First-principles data

Calculations on LiTaPtZn [F-43m] with RPA@r²SCAN yield a formation enthalpy of -0.46 eV per atom.
Calculations on CuP₂MoSe₆ [#15] with optPBE-vdW (remark: doubtful: it includes the strain energy of another functional's geometry) yield a formation enthalpy of -0.09 eV per atom.
Calculations on Pd8Sn3 [C2/m] with MS0 (remark: doubtful: it includes the strain energy of another functional's geometry) yield a formation enthalpy of -0.53 eV per atom.
Calculations on La₂Pt₈NiPd [#191] with MACE-MPA-0 (machine-learned potential) yield a formation enthalpy of -0.73 eV per atom.
With MACE-MPA-0 (machine-learned potential), we obtain for Co₇AgCuSn₃ [#44] a formation enthalpy of 0.14 eV per atom.
With rev-vdW-DF2, we obtain for CaAgTeCl [R-3m] a formation enthalpy of -1.38 eV per atom.
Calculations on Sr₂Zr₂N₅ [#123] with r²SCAN+rVV10 yield a formation enthalpy of -1.07 eV per atom.
With PET-OMAD-S (machine-learned potential), we obtain for Mg₈Ag₆AlGa [#139] a formation enthalpy of -0.19 eV per atom.
Calculations on ThSnTe₃ [#11] with SCAN yield a formation enthalpy of -0.87 eV per atom.
With PET-OMat-S (machine-learned potential), we obtain for ZnIn₂GeAs₄ [#121] a formation enthalpy of -0.17 eV per atom.
With r2SCAN meta-GGA, we obtain for V₂CrMn [#225] a formation enthalpy of -0.06 eV per atom.
With DFT (PBEsol), we obtain for WPdNi₆ [#123] a formation enthalpy of -0.07 eV per atom.